At the AM05 level, Mn3VCr3Ru (space group Pmmm) (remark: doubtful: it includes the strain energy of another functional's geometry) shows an energy of mixing from V4Cr3Ru and Mn4Cr3Ru in the Pmmm structure of 13.50 meV/atom.
According to PBEsol, antimony at the tantalum position (site 1 of 2) in Ta₃PbS₆ (space group P6₃/mcm, #193) (sublattice concentration 1/12) has a density of states within about 0.4 eV of the Fermi level of 0.312 states/eV per atom.
According to BEEF-vdW, a (112̄0)-oriented surface of scandium polonide (space group P6₃/mmc, #194) (t_film = 4.0 Å) has a work function of 3.88 eV.
At the PBEsol level, elemental manganese (space group Cmcm, #63) shows a lattice constant a of 2.439 Å, a lattice constant b of 9.103 Å and a lattice constant c of 7.470 Å.